* C11H13N2O2PS in P-1, No. 2: r²SCAN+rVV10 2p-projected electron count per C site in the occupied bands 2.8, band center ε_2p − E_VBM of occupied C states -5.08 eV, 1s-projected electron count per H site in the occupied bands 0.7, band center ε_1s − E_VBM of occupied H states -5.47 eV, 3p-projected electron count per P site in the occupied bands 1.6, band center ε_3p − E_VBM of occupied P states -6.53 eV
* Sr5Al2Si2N8 in Pbcn: r²SCAN 3p-projected electron count per Al site in the occupied bands 1.0, band center ε_3p − E_VBM of occupied Al states -3.06 eV, 3p-projected electron count per Si site in the occupied bands 1.1, band center ε_3p − E_VBM of occupied Si states -3.98 eV, 2p-projected electron count per N site in the occupied bands 4.6, band center ε_2p − E_VBM of occupied N states -2.20 eV
* Cu8As2P in Immm, No. 71: r²SCAN 3p-projected electron count per P site in the occupied bands 4.2, band center ε_3p − E_F of occupied P states -5.14 eV
* PaSc2K3Te6 in C2/m, No. 12: r²SCAN+rVV10 3p-projected electron count per K site in the occupied bands 6.0, band center ε_3p − E_F of occupied K states -15.46 eV, 3d-projected electron count per Sc site in the occupied bands 1.7, band center ε_3d − E_F of occupied Sc states -3.10 eV, 6d-projected electron count per Pa site in the occupied bands 2.5, 5f-projected electron count per Pa site in the occupied bands 1.9
* W5N6 in P6_3/mcm, No. 193: r²SCAN 5d-projected electron count per W site in the occupied bands 4.1, band center ε_5d − E_F of occupied W states -4.64 eV, 2p-projected electron count per N site in the occupied bands 4.1, band center ε_2p − E_F of occupied N states -6.02 eV
* Ga2AlSb3 in I-4m2: r²SCAN+rVV10 5p-projected electron count per Sb site in the occupied bands 3.4, band center ε_5p − E_VBM of occupied Sb states -2.87 eV
* 1:2 ordered perovskite Nb2NiBa3O9: r²SCAN+U 5p-projected electron count per Ba site in the occupied bands 5.9, band center ε_5p − E_VBM of occupied Ba states -10.32 eV, 3d-projected electron count per Ni site in the occupied bands 8.2, band center ε_3d − E_VBM of occupied Ni states -2.46 eV, 4d-projected electron count per Nb site in the occupied bands 2.6, band center ε_4d − E_VBM of occupied Nb states -3.35 eV
* CuAgLa2O2Se2 in P-4m2, No. 115: r²SCAN 3d-projected electron count per Cu site in the occupied bands 9.8, band center ε_3d − E_VBM of occupied Cu states -1.57 eV, 2p-projected electron count per O site in the occupied bands 4.7, band center ε_2p − E_VBM of occupied O states -3.36 eV, 4p-projected electron count per Se site in the occupied bands 4.8, band center ε_4p − E_VBM of occupied Se states -2.98 eV
* Sr4SnS5 in I4: r²SCAN+rVV10 5s-projected electron count per Sn site in the occupied bands 1.9, band center ε_5s − E_VBM of occupied Sn states -5.16 eV, 5p-projected electron count per Sn site in the occupied bands 1.7, 3p-projected electron count per S site in the occupied bands 5.3, band center ε_3p − E_VBM of occupied S states -2.18 eV
* C12H18Br6 in P-1, No. 2: r²SCAN+rVV10 2p-projected electron count per C site in the occupied bands 3.1, 1s-projected electron count per H site in the occupied bands 0.7, band center ε_1s − E_VBM of occupied H states -4.77 eV, 4p-projected electron count per Br site in the occupied bands 5.2, band center ε_4p − E_VBM of occupied Br states -1.19 eV
* IrTaTe4 in Pmn2_1, No. 31: r²SCAN+rVV10 5p-projected electron count per Te site in the occupied bands 4.1, band center ε_5p − E_F of occupied Te states -3.58 eV
* TiRb2Cl5F in I4mm, No. 107: r²SCAN+rVV10 4p-projected electron count per Rb site in the occupied bands 6.0, band center ε_4p − E_VBM of occupied Rb states -8.55 eV, 3d-projected electron count per Ti site in the occupied bands 2.1, band center ε_3d − E_VBM of occupied Ti states -2.84 eV, 3p-projected electron count per Cl site in the occupied bands 5.5, band center ε_3p − E_VBM of occupied Cl states -1.45 eV
* ScCuSe2 in P2_1/c, No. 14: r²SCAN 3d-projected electron count per Cu site in the occupied bands 9.7, band center ε_3d − E_VBM of occupied Cu states -2.31 eV, 3d-projected electron count per Sc site in the occupied bands 1.7, 4p-projected electron count per Se site in the occupied bands 4.8, band center ε_4p − E_VBM of occupied Se states -3.45 eV
* GaMoHf2 in P4/mmm, No. 123: r²SCAN 4p-projected electron count per Ga site in the occupied bands 2.5, band center ε_4p − E_F of occupied Ga states -2.53 eV
* Ir5Ru3 in Pmm2, No. 25: r²SCAN 4d-projected electron count per Ru site in the occupied bands 7.1, band center ε_4d − E_F of occupied Ru states -3.51 eV, 5d-projected electron count per Ir site in the occupied bands 7.8, band center ε_5d − E_F of occupied Ir states -4.15 eV
* NpAc3Rb4Te8 in R-3m, No. 166: r²SCAN+rVV10 4p-projected electron count per Rb site in the occupied bands 6.0, band center ε_4p − E_VBM of occupied Rb states -11.22 eV, 6d-projected electron count per Ac site in the occupied bands 1.8, 5f-projected electron count per Ac site in the occupied bands 0.4, band center ε_5f − E_VBM of occupied Ac states -2.45 eV, 6d-projected electron count per Np site in the occupied bands 1.9